Calculated properties

When a complex of interstitial H and a Hf dopant on a Si site in low quartz (SiO<sub>2</sub>) (net spin 1 μB at charge 0 and 0 μB at charge -1, in a metastable form at charge -1) is calculated with r2SCAN (remark: one charge is never the lowest (negative U); one vibration describes it poorly; such barriers missed their lab check, and real ones can be far lower), the classical thermal barrier for electron capture from the 1D configuration-coordinate model, starting charge state 0 is 0.23 eV, the E<sub>b</sub> (Marcus), electron capture, q = 0 is 0.14 eV, the E<sub>b</sub>,p (classical, CC diagram, q = -1 before capture) is 1.06 eV and the non-radiative hole-capture barrier by Marcus theory, starting from charge state -1 is 0.36 eV.
When a complex of a missing C atom and a missing C atom in 4H-SiC (on the quasi-cubic site of C and the quasi-cubic site of C, net spin 1 μB at charge -1 and 0 μB at charge -2) is calculated with HSE06 (remark: such barriers missed their lab check, and real ones can be far lower), the classical thermal barrier for electron capture from the 1D configuration-coordinate model, starting charge state -1 is 0.00 eV and the E<sub>b</sub> (Marcus), electron capture, q = -1 is 0.00 eV.
We ran HISS on a complex of a missing N atom and antisite Si on the N sublattice in β-Si<sub>3</sub>N<sub>4</sub> (on the N site with 3 Si neighbours at a mean 1.74 Å and the N site with 3 Si neighbours at a mean 1.74 Å, net spin 0 μB at charge -2 and 1 μB at charge -3) (remark: such barriers missed their lab check, and real ones can be far lower) and found that its classical thermal barrier for electron capture from the 1D configuration-coordinate model, starting charge state -2 is 0.03 eV and its E<sub>b</sub> (Marcus), electron capture, q = -2 is 0.04 eV.
When Re on Hf's site in monoclinic HfO2 in P21/c (net spin 0 μB at charge +3 and 1 μB at charge +2) is calculated with DD-r2SCAN (remark: the host also self-traps holes; such barriers missed their lab check, and real ones can be far lower), the E<sub>b</sub>,p (classical, CC diagram, q = +2 before capture) is 0.12 eV and the non-radiative hole-capture barrier by Marcus theory, starting from charge state +2 is 0.09 eV.
When a W dopant on a Zr site in monoclinic ZrO<sub>2</sub> in P2<sub>1</sub>/c (net spin 0 μB at charge +2 and 1 μB at charge +1) is calculated with HISS (remark: such barriers missed their lab check, and real ones can be far lower), the classical thermal barrier for electron capture from the 1D configuration-coordinate model, starting charge state +2 is 0.84 eV and the E<sub>b</sub> (Marcus), electron capture, q = +2 is 0.87 eV.
We ran HISS on an Ir dopant on a Ga site in alpha-GaN (net spin 1 μB at charge +1 and 2 μB at charge 0) (remark: the carrier changes its orbital on the way; from an extrapolated curve; such barriers missed their lab check, and real ones can be far lower) and found that its classical thermal barrier for electron capture from the 1D configuration-coordinate model, starting charge state +1 is 0.61 eV and its E<sub>b</sub>,p (classical, CC diagram, q = 0 before capture) is 0.78 eV.
When a missing O atom in HfZrO<sub>4</sub> in Pc (on the O site with 2 Hf + 2 Zr neighbours at a mean 2.19 Å, net spin 1 μB at charge +1 and 0 μB at charge 0, in a metastable form at charge +1) is calculated with HISS (remark: such barriers missed their lab check, and real ones can be far lower), the classical thermal barrier for electron capture from the 1D configuration-coordinate model, starting charge state +1 is 0.26 eV and the E<sub>b</sub> (Marcus), electron capture, q = +1 is 0.22 eV.
When Sb on Si's site next to interstitial Cl in diamond cubic Si in Fd-3m (net spin 0 μB at charge +2 and 1 μB at charge +1) is calculated with DD-r2SCAN (remark: one charge is never the lowest (negative U); the pair isn't bound at some charges; from an extrapolated curve; such barriers missed their lab check, and real ones can be far lower), the E<sub>b</sub>,p (classical, CC diagram, q = +1 before capture) is 0.08 eV.
When a N dopant on an O site in monoclinic Ga<sub>2</sub>O<sub>3</sub> (on the O site with 4 Ga neighbours at a mean 2.01 Å, net spin 1 μB at charge 0 and 0 μB at charge -1, in a metastable form at charge 0) is calculated with DD-r2SCAN (remark: such barriers missed their lab check, and real ones can be far lower), the classical thermal barrier for electron capture from the 1D configuration-coordinate model, starting charge state 0 is 0.29 eV and the E<sub>b</sub> (Marcus), electron capture, q = 0 is 0.35 eV.